Co at the Σ7 (321)[-111] symmetric tilt grain boundary in fcc Rh, most stable site, one solute atom per 0.81 nm² by DFT-r2SCAN -> shortest Co-Rh distance from the solute 2.41 Å, Bader charge of the Co solute 0.41 e, Hirshfeld magnetic moment of the Co solute 2.10 μB, Voronoi volume of the Co solute 13.2 Å³